DFT results

## HfPd3Al2 (P-3m1), (10-10) surface, 3.8 Å film
GGA-PBEsol results
surface energy σ: 1.88 J m-2

## TaNb3Ti2C6 (C2/m), (110) surface, 8.9 Å film
GGA-PBEsol results
surface energy σ: 2.75 J m-2

## ZrPdNiSn (F-43m), (110) surface, 4.5 Å film
HSE results
remark: doubtful: it includes the strain energy of another functional's geometry
surface energy σ: 1.50 J m-2

## tetragonal sodium tetrathioantimonate(100) surface (P-42_1c, tetragonal), 10.6 Å slab
TM results
remark: doubtful: it includes the strain energy of another functional's geometry
surface energy σ: 0.35 J m-2

## RbHgBiBr6 (P312), (11-20) surface, 3.7 Å film
GGA-PBEsol results
surface energy σ: 0.13 J m-2

## trinickel carbide(11-20) surface (P6_322, hexagonal), 4.5 Å slab
HISS results
remark: doubtful: it includes the strain energy of another functional's geometry
surface energy σ: 2.41 J m-2

## AgCu3(100) surface (P4/nmm, tetragonal), 8.2 Å slab
EAM (force field) results
surface energy σ: 1.27 J m-2

## CoNiTe4(010) surface (C2/m, monoclinic), 3.8 Å slab
r²SCAN results
remark: doubtful: it includes the strain energy of another functional's geometry
surface energy σ: 0.51 J m-2

## Sc6FeSe2 (P-62m), (10-10) surface, 19.0 Å film
GGA-PBEsol results
surface energy σ: 0.83 J m-2

## Mg2NbPd3 (P4/mmm), (110) surface, 6.2 Å film
r2SCAN+D3(BJ)-ATM results
surface energy σ: 1.76 J m-2

## PdF3 (P321), (10-10) surface, 15.6 Å film
r2SCAN+SOC results
remark: doubtful: it includes the strain energy of another functional's geometry
surface energy σ: 0.39 J m-2

## SrSn2Ge2(10-11) surface (P-3m1, trigonal), 10.6 Å slab
DFT-LDA results
remark: doubtful: it includes the strain energy of another functional's geometry
surface energy σ: 0.62 J m-2